{"formula": "oxygen loss from adsorbed O3 (O3* → O2* + O*) on the Ir(111) slab carrying 1.2 preadsorbed C5H4Me groups per nm²", "case": "supercell area of 1.61 nm²", "xc": "rev-vdW-DF2", "remark": "not checked against measurements; an adsorbed state may be short-lived; it may split as it lands", "reaction energy at infinite separation of the adsorbed species [eV]": -2.16}
{"formula": "Si-doped wurtzite Al0.75Sc0.25N with Si on 12.5% of cation sites and charge-compensating vacancies on 4.17% of cation sites", "case": "stress-free, Al28Sc12Si6N48 SQS supercell, one configuration, monodomain", "xc": "HSE06 hybrid DFT", "remark": "not checked against measurements", "elastic tensor component C11 [GPa]": 314, "elastic tensor component C12 [GPa]": 141, "elastic tensor component C13 [GPa]": 115, "elastic tensor component C33 [GPa]": 246, "elastic tensor component C44 [GPa]": 106}
{"formula": "clean cobalt (0001) surface", "case": "reaction Ru(tmm)(CO)3 → Ru(tmm)(CO)2* + CO* (Ru(tmm)(CO)3 = tricarbonyl(trimethylenemethane)ruthenium) at a full inhibitor layer of acetic acid (bound by AcOH → C2H3O2* + ½ H2; 6.8 per nm²), surface cell area 1.47 nm²", "xc": "optB88-vdW//r2SCAN+rVV10", "remark": "not checked against measurements; a structure isn't fully relaxed; a surface atom is drawn up, over an unknown barrier; from a constrained structure, not a true saddle; the inhibitors move aside, over an unknown barrier", "ETS relative to the separated reactants [eV]": 2.63, "activation energy Ea referenced to the adsorbed state [eV]": 3.22, "ΔETS = ETS(with inhibitor) − ETS(without inhibitor), best site on each surface [eV]": 4.86}
{"formula": "InAs", "sg": "F-43m", "case": "coherent twin interface on the (111) plane, periodic rotation twins 36 Å apart, stretched 3% perpendicular to the twin plane, work against the corresponding constant stress counted", "xc": "TASK on r2SCAN geometries", "remark": "not checked against measurements; a shift away from the gap comes only from the repetition", "computed bandgap narrowing [eV]": -0.007, "ΔEv relative to the perfect crystal [eV]": 0.002, "conduction-band-edge shift with respect to the defect-free crystal, ΔE_CBM [eV]": 0.009}
{"formula": "SiHF2 adsorbed on Si-terminated CoSi2(111)", "xc": "r2SCAN+rVV10//rev-vdW-DF2", "remark": "the same calculation in rev-vdW-DF2 missed its lab check", "formation energy w.r.t. HF(g) + SiH4(g) + H2(g) [eV]": -3.61}
{"formula": "bixbyite In2O3", "case": "H–Si complex (H_i–Si_In), charge +2, C1 symmetry, local vibrational mode: the 2nd highest of 7, a bend or wag of H across its bond to O", "xc": "r2SCAN meta-GGA", "mode kinetic energy fraction on the defect H": 0.94, "fraction of the mode's kinetic energy on one O atom 0.98 Å from the defect H atom": 0.04, "angle of the mode eigenvector to a ⟨110⟩ axis at the defect's hydrogen atom [degrees]": 26}
{"formula": "EtSH adsorbed on bare monoclinic HfO2(001)", "case": "intact molecule, surface coverage 0.95 nm^-2", "xc": "r2SCAN+rVV10", "remark": "not checked against measurements; the surface is metastable, as it has a lower form; at best metastable, as a reacted form is lower in r2SCAN+rVV10", "E_slab+ads − E_slab − E_ads,free [eV]": -1.28}
{"formula": "polar Pca2₁ phase of Hf0.25Zr0.75O2 with 3.12 cat.% Ce", "case": "fully relaxed, one Zr24Hf7CeO64 SQS, uniform shift-across (SA) switching path through Pbcm, O passing through the cation planes", "xc": "GGA-PBEsol", "remark": "not checked against measurements", "polarization reversal barrier [meV per formula unit]": 141.3, "energy of the polarization-reversed state with respect to the starting state, for a fixed dopant arrangement [meV per formula unit]": -0.2, "ferroelectric polarization Ps along c, half of the total reversal 2P_s [μC cm⁻²]": 67.3}